formula & space group & theory & result \\
\hline
Bi3O4Cl & P4/mmm, No. 123 & HSE06 & theoretical minimum direct band gap 2.51 eV \\
NaRu2As2 & I4/mmm & r²SCAN+rVV10 & magnetization M 0.0 μB per atom \\